Simulation summary

a free-standing (101) film of 6 cation layers cut from tetragonal (P42/nmc) HfO2, indexed on a 3.6 × 3.6 × 5.2 Å cell, bare, doped with 1 Mg for Hf and 1 O vacancy per 45 Å² cell, dopants in the outermost cation layer
functional: r2SCAN on r2SCAN+rVV10 geometries
remark: not checked against measurements; includes the doped film's leaving its phase
solution energy (taking up rock-salt MgO and giving off monoclinic HfO2): -1.1 eV per Mg
change on doping in the vacuum-level step (face near the dopants minus far face): 2.03 eV

unsupported 8-cation-layer slab model of the (10-10) surface of α-Al₂O₃ (corundum, R-3c), indexed on a 4.8 × 4.8 × 13.0 Å cell, 2×1 cell, bare, doped with 2 Mg for Al and 1 O vacancy per 123 Å² cell, dopants in the outermost cation layer
functional: r2SCAN+rVV10
remark: not checked against measurements
solution energy (taking up rock-salt MgO and giving off corundum): 0.012 eV per Mg
change on doping in the vacuum-level step (face near the dopants minus far face): -0.79 eV